Calculated properties

Formula  Space group  System  Method  Remark  Result  expt.
1T-HfS2  -  -  PBE+D3(BJ)  -  m_e* 0.55 mₑ  -
ZrHf3S8  P2/m  ultrathin sheet, 1L  PBE+D3(BJ)  -  EA 5.2 eV  -
CuCo(11-20)  P-6m2  thickness t = 8.6 Å  DFT (PBEsol)  -  γ_surf 2.3 J/m2  -
TiAlO3  R3c  neutral Ti vacancy, 40-atom cell  DFT (PBEsol)  -  density of states N(E) averaged over approximately E_F ± 0.4 eV 0.325 states/eV per atom; spin polarisation near the Fermi level 81.66 %; total spin magnetic moment of the cell 4 μB; largest atomic spin magnetic moment 0.526 μB  -
ScHF2  P4/mmm  O(F), 6.25% O doping  DFT (PBEsol)  -  total spin magnetic moment of the cell 1 μB; largest atomic spin magnetic moment 0.228 μB  -
In2O3  P3121  (0001) surface, 4.9 Å film  DFT (PBEsol)  -  ionization potential 6.8 eV  In2O3 (Ia-3): ionisation energy 8.15 eV
Al3YN4(100)  C2/m  thickness t = 14.8 Å  DFT (PBE)  -  calculated electronic band gap 1.2 eV  -
gamma-GaSe  R3m  Se(Ga)⁰ (site 2 of 2), Se-rich environment, 28 atoms per supercell  PBE+D3  doubtful: it includes the strain energy of another functional's geometry  defect formation enthalpy ΔH_f 1.6 eV  -
bcc W(311)  -  thickness t = 4.8 Å  DFT (PBE)  -  γ_surf 3.6 J/m2  W (Im-3m): mean surface energy 2.8 J/m² (solid-vapor surface)
CdZnMg5Se7  Imm2  -  DFT (r2SCAN)  -  lattice constant a 3.870 Å; unit-cell parameter b 5.490 Å; cell length c 27.14 Å  -
BiRb3(0001)  P63/mmc  thickness t = 11.6 Å  DFT-LDA  doubtful: it includes the strain energy of another functional's geometry  γ_surf 0.2 J/m2  -
NbW2  P-3m1  (10-10) surface, 3.9 Å film  PET-OMat-S (machine-learned potential)  -  γ_surf 3.2 J/m2  -